DFT results

According to r2SCAN ΔSCF, an O atom (neighbours Zn at 1.91 Å (which has 4 O), Zn at 1.98 Å (4 O), Zn at 2.01 Å (4 O), Zn at 2.20 Å (4 O); 2.67 Å from the defect) at interstitial H (charge -1; as H on metal; nearest metals Zn at 1.6 Å, Zn at 2.4 Å, Zn at 2.4 Å, Zn at 2.7 Å and Zn at 3.2 Å) in amorphous In-Zn oxide (In:Zn = 1:3) (remark: not checked against measurements; a learned potential made the glass; usually not the lowest form at this charge; includes a lasting rearrangement of the glass; without the cell's charged background, about 0.2 eV higher per unit of positive charge) has an O 1s binding energy relative to the average for oxygen in the defect-free film of -0.21 eV.
According to LDA, O-deficient orthorhombic Pca2_1 ZrO2 with uncompensated vacancies on 3.12% of the O sites ((111) film at 0% biaxial strain, Zr32O62 cell, uniform polarization reversal with the polar and spacer layers swapping roles) (remark: not checked against measurements) has an energy difference between the reversed and initial states at fixed dopant positions of 11.5 meV per formula unit and a P_s along c (ΔP/2) of 58.2 μC cm⁻².
At the DD-PBE0 on r2SCAN geometries level, an isolated Sn atom dissolved in a-SiOC (9% C, no H) (charge 0, mean over cells) (remark: not checked against measurements; the glass is a bond-switching model; an electronic state is unsure; a lower path may be missing) shows a ΔE‡ for 10 Å migration from the lowest-energy site of 3.46 eV.
At the transition-state theory with Eckart tunneling on ωB97M-V//ωB97X-D3(BJ) level, the reaction of Ir(CH3O)F5 with CH3OH to form Ir(CH3O)2F4 and HF in the gas phase (remark: this method missed its lab check on rates; one step's saddle wasn't found in DFT; strong spin-orbit coupling is left out) shows a log10 of the high-pressure-limit rate constant (cm³ molecule⁻¹ s⁻¹) at 100 °C of -21.2, a log10 of the high-pressure-limit rate constant (cm³ molecule⁻¹ s⁻¹) at 200 °C of -19.6, a log10 of the high-pressure-limit rate constant (cm³ molecule⁻¹ s⁻¹) at 300 °C of -18.4 and a log10 of the high-pressure-limit rate constant (cm³ molecule⁻¹ s⁻¹) at 400 °C of -17.6.